Simulation summary

Calculations on RaPd2S4 in P21/m with r²SCAN yield an electron effective mass for density of states calculations of 1.4 m_e, a conduction-band effective DOS at 300 K of 4.3e+19 per cm³, a splitting between the lowest and second-lowest conduction bands of 0.65 eV, a hole mass of 2.2 m_e, an effective hole mass for density of states calculations of 3.8 m_e and a N_v at 300 K of 1.9e+20 per cm³.